With HSEsol, we obtain for orthorhombic MnGaB (110) (space group #65) (8.3-Å-thick slab) an average DOS within approximately ±0.2 eV of the Fermi level of 0.278 states/eV per atom, a spin polarisation of the electronic states near the Fermi level of -25.09 % and a maximum atom-resolved spin moment of 3.270 μ_B.

Calculations on orthorhombic Ti₅Al (space group #65) with PET-MAD-S 1.6 (machine-learned potential) yield a B0 of 100 GPa.